cubic perovskite BaZrO<sub>3</sub>, neutral Vac<sub>O</sub> defect by hybrid DFT (HSE06) => ΔM<sub>tot</sub> per vacancy 0.00 μ_B
ThHfCN (R3m) by DFT (r2SCAN) => atomic volume 14.9 Å³/atom
Sc<sub>2</sub>ZrO<sub>4</sub> (Cmcm, #63) by DFT (r2SCAN) => ΔE<sub>f</sub> -3.40 eV/atom
Hf<sub>5</sub>Si<sub>3</sub>N (P6<sub>3</sub>/mcm, #193) by DFT-PBEsol => ΔE<sub>f</sub> -1.12 eV/atom